DFT results

DFT-LDA gives a (110) slab of tetragonal HfNbC₂ (P4/mmm, #123) (d_slab = 6.9 Å) (remark: doubtful: it includes the strain energy of another functional's geometry) a γ_surf of 1.91 J m-2.
GGA-PBE predicts that a (101̄0) slab of trigonal In₃Al₃SbP₂As₃ (P31m, #157) (d_slab = 6.2 Å) (remark: doubtful: it includes the strain energy of another functional's geometry) has a γ_surf of 0.56 J m-2.
GGA-PBEsol gives a (110) slab of orthorhombic CoCu₃ (Pmmm, #47) (d_slab = 6.1 Å) a γ_surf of 1.80 J m-2.
GGA-PBEsol predicts that a (101̄1) slab of Te-I (d_slab = 15.8 Å) (remark: doubtful: the cells may differ in a second way, such as a distortion that only some of them made, so their differences needn't come from the stated change) has a γ_surf of 0.34 J m-2.